Calculated properties

Task: estimate the r2SCAN meta-GGA result for Ba$_{2}$Y$_{2}$Zn$_{8}$O$_{13}$ (barium yttrium zinc oxide) (Cm, monoclinic).
Answer: magnetic moment 0.00 μB per atom

Task: estimate the r2SCAN+rVV10 result for Cu13Si2 (P-1).
Answer: magnetic moment 0.00 μB per atom

Q: What does HSE06 hybrid DFT give for AuSe$_{2}$ (gold selenide) (P2$_{1}$/m, monoclinic)?
A: The magnetic moment is 0.00 μB per atom.

Q: What does r2SCAN meta-GGA give for Tm4Os7Ge6 (Im-3m) (remark: 4f moments left out)?
A: The magnetic moment is 0.00 μB per atom.

Task: estimate the HSE06 hybrid DFT result for Sn$_{2}$MoO$_{6}$ (tin molybdenum oxide) (P2$_{1}$/c, monoclinic).
Answer: magnetic moment 0.00 μB per atom

Q: What does r2SCAN meta-GGA give for Zr3AuO (Cmcm)?
A: The magnetic moment is 0.00 μB per atom.

Q: What does r2SCAN meta-GGA give for the Nb-Fe-Al compound NbFe$_{4}$Al$_{8}$ (I4/mmm, tetragonal)?
A: The magnetic moment is 0.52 μB per atom.

Task: estimate the r2SCAN+U result for Pt$_{4}$V$_{2}$O$_{9}$ (platinum vanadium oxide) (C2/c, monoclinic).
Answer: magnetic moment 0.00 μB per atom

Task: estimate the HSE06+D3 result for AgCuMgSiTe$_{4}$ (I$\bar{4}$, tetragonal).
Answer: magnetic moment 0.00 μB per atom

Q: What does r2SCAN+rVV10 give for ordered Ba$_{0.5}$Sr$_{0.5}$O$_{2}$ (C2/m, monoclinic)?
A: The magnetic moment is 0.00 μB per atom.

Task: estimate the r2SCAN meta-GGA result for Hf$_{6}$PtC$_{4}$ (hafnium platinum carbide) (C2/m, monoclinic).
Answer: magnetic moment 0.00 μB per atom

Q: What does r2SCAN meta-GGA give for the Ti-Rh compound Ti$_{4}$Rh$_{3}$ (R$\bar{3}$, rhombohedral)?
A: The magnetic moment is 0.00 μB per atom.